DFT results

According to ωB97M-V//PBE0-D3(BJ), the gas-phase reaction NbF4(NEtMe) → NbF4 + NEtMe (remark: not checked against measurements) has a bond dissociation enthalpy at 298 K of 291.1 kJ/mol, a Gibbs energy of reaction at 298 K and 1 bar of 236 kJ/mol, a Gibbs energy of reaction at 500 K and 1 bar of 196 kJ/mol and a Gibbs energy of reaction at 700 K and 1 bar of 157 kJ/mol.
At the r2SCAN-D4//PBE0-D3(BJ) level, the gas-phase reaction GeH2Et2 → GeH2Et + Et shows a bond dissociation enthalpy at 298 K of 285.6 kJ/mol.